Calculated properties

| compound | symmetry | method | result |
|---|---|---|---|
| Al2Li2SiO6 | Cc | DFT-HSE06 | heat of formation -2.75 eV atom⁻¹ |
| μ-Ni7Nb6 | - | DFT-r2SCAN | bulk modulus K 211 GPa |